Relaxed structures from a DFT study of Si on C's site next to interstitial N in SiC (P63mc); 4H polytype

They can include metastable forms, forms that only their symmetry keeps from distorting, and reference structures, such as a clean host or a free molecule. Many lattices were held, and may come from another functional. Learned potentials proposed many of the starting structures, and made any amorphous part.

A supercell with the defect (47 C, 1 N and 49 Si atoms, charge +1), relaxed in r2SCAN:
97
Lattice="9.2337 5.3311 0 -9.2337 5.3311 0 0 5.3311 10.0772" pbc="T T T"
Si 0 0.003 0.006
Si 1.526 2.669 0.015
Si -3.077 5.324 0.011
Si 0.001 5.325 0.016
Si -1.541 7.993 0.003
C 4.515 8.066 1.748
C 6.186 5.267 1.777
C -1.56 2.643 1.895
C 1.525 2.668 1.897
C -3.082 5.324 1.904
C -0.006 5.309 1.904
C 3.081 5.345 1.892
C -6.172 5.35 1.889
C -4.616 8.004 1.897
C -1.546 7.981 1.886
C 1.501 8.007 1.875
C -0.005 10.665 1.9
Si 6.051 7.087 2.161
Si -0.002 1.767 2.545
Si -1.553 4.413 2.531
Si 1.545 4.438 2.52
Si -4.641 4.455 2.491
Si 4.646 4.465 2.465
Si -6.156 7.127 2.515
Si -3.077 7.103 2.517
Si -0.015 7.086 2.517
Si 3.031 7.137 2.471
Si -1.521 9.748 2.512
Si 1.534 9.78 2.516
Si 5.284 6.696 4.162
C -1.548 4.358 4.429
C 1.576 4.43 4.413
C -0.003 7.024 4.412
C -3.063 7.097 4.414
C 2.939 7.128 4.387
C -6.083 7.178 4.411
C -1.383 9.591 4.409
C 1.573 9.777 4.41
C 4.591 9.836 4.398
C -4.486 10.01 4.4
C 0.146 12.431 4.425
N 6.874 6.641 4.705
Si -3.074 5.301 5.042
Si 0.017 5.279 5.044
Si -1.491 7.883 5.047
Si -7.621 8.009 5.046
Si 1.466 8.003 5.041
Si 0.063 10.65 5.039
Si 3.081 10.721 5.037
Si 3.044 5.374 5.06
Si 7.875 7.935 5.126
Si -4.552 8.015 5.058
Si 4.28 8.212 5.22
Si -2.735 10.419 5.262
C 0.013 5.319 6.926
C -4.607 8.016 6.928
C -1.534 7.971 6.934
C 1.526 8.002 6.932
C -6.149 10.682 6.922
C 0.006 10.659 6.932
C 3.073 10.671 6.924
C 6.158 10.652 6.921
C 1.549 13.333 6.926
C 4.572 8.024 7.025
C -3.044 10.611 7.043
C -1.506 13.329 6.979
Si -6.167 8.903 7.541
Si 4.614 11.547 7.542
Si -1.527 6.201 7.554
Si 1.532 6.23 7.565
Si -3.062 8.843 7.617
Si -0.007 8.882 7.568
Si 3.039 8.91 7.616
Si 6.164 8.877 7.553
Si -4.613 11.548 7.572
Si -1.508 11.552 7.611
Si 1.539 11.562 7.564
Si 0.019 14.226 7.588
C -1.532 6.212 9.437
C -6.193 8.912 9.406
C 6.153 8.858 9.425
C 4.611 11.553 9.428
C 1.532 6.231 9.456
C -3.078 8.869 9.477
C -0.008 8.886 9.46
C 3.054 8.899 9.488
C -4.619 11.548 9.464
C -1.532 11.545 9.485
C 1.531 11.558 9.459
C -0.006 14.225 9.467
Si -4.668 8.025 9.995
Si 6.166 10.628 10.002
Si -1.534 7.983 10.069
Si 4.612 8 10.072
Si -6.167 10.671 10.072
Si 3.072 10.675 10.076
Si 1.524 13.339 10.066

A supercell with the defect (47 C, 1 N and 49 Si atoms, charge +1), relaxed in HSE06:
97
Lattice="9.2337 5.3311 0 -9.2337 5.3311 0 0 5.3311 10.0772" pbc="T T T"
Si 0 0.003 0.006
Si 1.525 2.669 0.015
Si -3.077 5.325 0.011
Si 0.001 5.325 0.016
Si 3.072 5.345 -0.001
Si -1.541 7.993 0.002
C 4.514 8.065 1.748
C 6.186 5.266 1.776
C -1.561 2.643 1.895
C 1.525 2.668 1.897
C -6.172 5.35 1.889
C -3.083 5.324 1.905
C -0.006 5.308 1.904
C 3.081 5.346 1.894
C -4.616 8.005 1.897
C -1.546 7.981 1.886
C 1.501 8.007 1.876
C -0.005 10.665 1.9
Si 6.049 7.086 2.156
Si -0.003 1.767 2.545
Si -1.553 4.413 2.531
Si 1.545 4.438 2.521
Si -4.641 4.453 2.493
Si 4.646 4.466 2.466
Si -6.157 7.127 2.515
Si -3.077 7.103 2.517
Si -0.016 7.086 2.517
Si 3.032 7.137 2.473
Si -1.522 9.749 2.512
Si 1.534 9.78 2.517
Si 5.291 6.689 4.162
C -1.548 4.357 4.429
C 1.577 4.43 4.414
C -0.005 7.022 4.411
C -3.064 7.097 4.414
C 2.935 7.13 4.388
C -6.081 7.179 4.412
C -1.38 9.587 4.408
C 1.574 9.778 4.41
C 4.591 9.83 4.399
C -4.483 10.012 4.401
C 0.149 12.432 4.425
N 6.882 6.635 4.7
Si -3.074 5.3 5.042
Si 0.017 5.277 5.043
Si -1.491 7.879 5.047
Si -7.618 8.009 5.046
Si 1.461 8.004 5.04
Si 0.063 10.651 5.038
Si 3.082 10.721 5.035
Si 3.044 5.377 5.059
Si 7.877 7.933 5.125
Si -4.551 8.02 5.056
Si 4.276 8.204 5.22
Si -2.728 10.416 5.266
C 0.013 5.319 6.926
C -4.607 8.018 6.927
C -1.535 7.972 6.935
C 1.526 8.003 6.932
C -6.15 10.682 6.921
C 0.005 10.66 6.932
C 3.073 10.671 6.923
C 6.157 10.653 6.921
C 1.549 13.334 6.927
C 4.57 8.024 7.026
C -3.045 10.611 7.045
C -1.507 13.33 6.979
Si -6.167 8.904 7.54
Si 4.613 11.548 7.541
Si -1.527 6.202 7.554
Si 1.532 6.231 7.565
Si -3.062 8.843 7.619
Si -0.008 8.883 7.568
Si 3.038 8.911 7.617
Si 6.163 8.878 7.552
Si -4.614 11.549 7.571
Si -1.509 11.553 7.611
Si 1.539 11.562 7.563
Si 0.019 14.226 7.588
C -1.532 6.212 9.437
C -6.194 8.913 9.405
C 6.152 8.858 9.424
C 4.611 11.554 9.428
C 1.532 6.232 9.456
C -3.079 8.869 9.479
C -0.008 8.887 9.46
C 3.054 8.9 9.49
C -4.619 11.549 9.464
C -1.532 11.546 9.485
C 1.531 11.558 9.459
C -0.006 14.226 9.467
Si -4.67 8.025 9.993
Si 6.166 10.628 10
Si -1.534 7.984 10.069
Si 4.611 8 10.071
Si -6.167 10.672 10.072
Si 1.524 13.339 10.066

A supercell with the defect (47 C, 1 N and 49 Si atoms, charge +1), relaxed in PBEsol:
97
Lattice="9.2337 5.3311 0 -9.2337 5.3311 0 0 5.3311 10.0772" pbc="T T T"
Si 1.525 2.669 0.018
Si -3.077 5.328 0.009
Si 0.002 5.327 0.015
Si 3.073 5.345 0.002
Si -1.54 7.994 0.004
Si 0 10.664 0.006
C 6.191 5.268 1.791
C 4.529 8.07 1.756
C -1.558 2.647 1.9
C 1.524 2.667 1.9
C -3.079 5.329 1.902
C -0.004 5.311 1.903
C 3.081 5.345 1.896
C -6.17 5.351 1.89
C -4.616 8.004 1.897
C -1.542 7.982 1.888
C 1.507 8.007 1.876
C -0.001 10.665 1.899
Si 6.063 7.085 2.185
Si -0.003 1.766 2.546
Si -1.551 4.42 2.529
Si 1.545 4.439 2.519
Si -4.635 4.458 2.492
Si 4.646 4.465 2.471
Si -6.156 7.127 2.517
Si -3.075 7.107 2.517
Si -0.01 7.088 2.518
Si 3.044 7.136 2.471
Si -1.517 9.75 2.514
Si 1.538 9.779 2.516
Si 5.183 6.651 4.164
C -1.549 4.361 4.426
C 1.571 4.425 4.412
C 0.006 7.02 4.412
C -3.062 7.101 4.414
C 2.957 7.12 4.388
C -6.081 7.179 4.412
C -1.368 9.586 4.405
C 1.583 9.773 4.41
C 4.6 9.84 4.395
C -4.491 9.987 4.408
C 0.139 12.426 4.424
N 6.847 6.641 4.602
Si -3.069 5.308 5.042
Si 0.015 5.275 5.044
Si -1.486 7.879 5.05
Si -7.625 8.003 5.047
Si 1.474 8.002 5.046
Si 0.067 10.647 5.041
Si 3.086 10.724 5.037
Si 3.035 5.359 5.07
Si 7.852 7.929 5.103
Si -4.552 8.026 5.058
Si 4.277 8.235 5.243
Si -2.73 10.421 5.244
C 0.011 5.318 6.926
C -4.608 8.017 6.93
C -1.534 7.974 6.934
C 1.528 8 6.935
C -6.15 10.681 6.927
C 0.007 10.658 6.932
C 3.075 10.671 6.925
C 6.158 10.655 6.923
C 1.546 13.331 6.926
C 4.573 8.027 7.042
C -3.044 10.623 7.029
C -1.518 13.323 6.962
Si -6.168 8.901 7.544
Si 4.615 11.549 7.545
Si -1.528 6.203 7.557
Si 1.531 6.229 7.568
Si -3.061 8.848 7.61
Si -0.008 8.882 7.569
Si 3.036 8.913 7.622
Si 6.165 8.88 7.556
Si -4.611 11.551 7.569
Si -1.508 11.553 7.606
Si 1.54 11.561 7.565
Si 0.013 14.222 7.58
C -1.532 6.214 9.441
C -6.193 8.912 9.409
C 6.153 8.861 9.43
C 4.613 11.555 9.434
C 1.532 6.231 9.458
C -3.076 8.875 9.474
C -0.008 8.887 9.462
C 3.052 8.901 9.495
C -4.618 11.549 9.462
C -1.531 11.548 9.482
C 1.532 11.558 9.459
C -0.009 14.224 9.462
Si -4.662 8.026 9.995
Si 6.167 10.632 10.01
Si -1.536 7.985 10.072
Si 4.611 8.001 10.072
Si -6.165 10.671 10.074
Si 1.525 13.339 10.066

A supercell with the defect (47 C, 1 N and 49 Si atoms, charge +1), relaxed in RPBE:
97
Lattice="9.2337 5.3311 0 -9.2337 5.3311 0 0 5.3311 10.0772" pbc="T T T"
Si 1.525 2.669 0.018
Si -9.233 5.333 0.006
Si -3.076 5.328 0.009
Si 0.002 5.326 0.015
Si 3.073 5.345 0.002
Si -1.539 7.994 0.004
C 6.192 5.266 1.789
C 4.528 8.072 1.755
C -1.56 2.646 1.902
C 1.525 2.667 1.899
C -3.079 5.329 1.903
C -0.004 5.31 1.904
C 3.081 5.344 1.895
C -6.17 5.351 1.89
C -4.616 8.005 1.897
C -1.542 7.982 1.888
C 1.507 8.006 1.876
C -0.001 10.665 1.899
Si 6.059 7.083 2.187
Si -0.003 1.766 2.545
Si -1.551 4.418 2.53
Si 1.545 4.438 2.519
Si -4.635 4.458 2.492
Si 4.646 4.466 2.471
Si -6.156 7.127 2.517
Si -3.075 7.107 2.517
Si -0.01 7.088 2.518
Si 3.045 7.135 2.471
Si -1.517 9.749 2.513
Si 1.539 9.779 2.516
Si 5.18 6.654 4.162
C -1.549 4.362 4.426
C 1.57 4.425 4.412
C 0.005 7.021 4.412
C -3.062 7.101 4.414
C 2.953 7.118 4.387
C -6.082 7.179 4.412
C -1.371 9.588 4.404
C 1.582 9.774 4.41
C 4.6 9.84 4.395
C -4.493 9.981 4.409
C 0.139 12.427 4.424
N 6.844 6.646 4.605
Si -3.069 5.308 5.042
Si 0.015 5.276 5.044
Si -1.487 7.88 5.049
Si -7.624 8.004 5.047
Si 1.473 8.002 5.046
Si 0.066 10.648 5.041
Si 3.085 10.723 5.037
Si 3.035 5.358 5.07
Si 7.853 7.932 5.105
Si -4.552 8.025 5.058
Si 4.277 8.234 5.242
Si -2.733 10.423 5.243
C 0.012 5.319 6.926
C -4.608 8.017 6.93
C -1.533 7.974 6.934
C 1.528 8.001 6.936
C -6.15 10.68 6.927
C 0.008 10.658 6.933
C 3.075 10.672 6.925
C 6.159 10.655 6.923
C 1.547 13.331 6.926
C 4.574 8.027 7.041
C -3.045 10.623 7.029
C -1.517 13.324 6.964
Si -6.167 8.901 7.544
Si 4.615 11.549 7.545
Si -1.527 6.203 7.557
Si 1.531 6.229 7.568
Si -3.061 8.848 7.61
Si -0.007 8.882 7.57
Si 3.037 8.913 7.621
Si 6.165 8.881 7.557
Si -4.611 11.551 7.569
Si -1.508 11.553 7.606
Si 1.54 11.561 7.565
Si 0.014 14.222 7.581
C -1.531 6.214 9.44
C -6.192 8.912 9.409
C 6.154 8.861 9.43
C 4.614 11.554 9.433
C 1.533 6.231 9.458
C -3.075 8.875 9.474
C -0.008 8.886 9.462
C 3.053 8.901 9.494
C -4.618 11.549 9.462
C -1.531 11.547 9.482
C 1.533 11.558 9.459
C -0.008 14.224 9.463
Si -4.661 8.026 9.994
Si 6.167 10.632 10.009
Si -1.537 7.985 10.073
Si 4.611 8.001 10.072
Si -6.165 10.671 10.074
Si 1.525 13.339 10.066
